DFT results

CsGeS5Ta (100) [No. 2], 13.2 Å thick by r2SCAN → calculated bandgap 1.63 eV [lab value: bulk CsGeS5Ta (triclinic): band gap = 1.99 eV]
TiMo4S8Se2 [Cm], sheet, 1 layer by HSE06+D3(BJ) → calculated minimum direct band gap 0.207 eV
CuFeNi2Ru2 [No. 5] by PBEsol (remark: not the ground state) → electronic DOS in a window of about ±0.4 eV centered on the Fermi energy 1.336 states/eV per atom, spin polarization ratio near the Fermi energy 4.08 %, largest atomic spin magnetic moment 1.774 Bohr magnetons, ΔH_mix relative to Ru3Ni2Cu (C2) and Fe3Ni2Cu (C2) 45.92 meV/atom
Ge2NSc2Y2 (100) [No. 139], 6.4 Å thick by PBEsol → work function φ 3.40 eV
ordered TiVGe0.5Si0.5 [No. 99], neutral germanium on the titanium site (next to 4 Ge and 1 Si), 24-atom simulation cell by vdW-DF3-opt2 → electronic DOS in a window of about ±0.4 eV centered on the Fermi energy 0.675 states/eV per atom
CrPd8 [No. 139] by SOGGA (remark: not the ground state) → electronic DOS in a window of about ±0.2 eV centered on the Fermi energy 1.701 states/eV per atom, spin polarization ratio near the Fermi energy 40.28 %, largest atomic spin magnetic moment 2.719 Bohr magnetons
CsLiPbSe2 [No. 12] by PBEsol → E_form -0.92 eV/atom
CGa2Ti6 [No. 225] by PBEsol → V/N 14.8 Å3/atom
MoS2Se2V [No. 6], neutral selenium vacancy (site 3 of 4), 24-atom simulation cell by r²SCAN+D3(BJ) → average outward relaxation of the first-neighbor shell around the defect 0.230 Å, displacement d_max of the most displaced host atom 0.599 Å
Cu3GaGe4La2 [No. 115], neutral gallium on the germanium site (site 3 of 3), 30-atom simulation cell by HSE06 → electronic DOS in a window of about ±0.4 eV centered on the Fermi energy 0.218 states/eV per atom
PtRhSi [No. 216], iron atom occupying a platinum lattice site, 1 in every 8 substituted by MS-B86bl → electronic DOS in a window of about ±0.4 eV centered on the Fermi energy 0.347 states/eV per atom, spin polarization ratio near the Fermi energy -12.09 %, total spin moment per cell 3.047 Bohr magnetons, largest atomic spin magnetic moment 2.812 Bohr magnetons
CoF6Rh [No. 148] by CHGNet 0.3.0 (machine-learned potential) → polycrystalline shear modulus in the Voigt-Reuss-Hill approximation 16.60 GPa, VRH-averaged elastic modulus E 39.91 GPa, elastic modulus C11 40.07 GPa, elastic modulus C12 1.43 GPa, elastic modulus C13 19.52 GPa, elastic modulus C33 53.99 GPa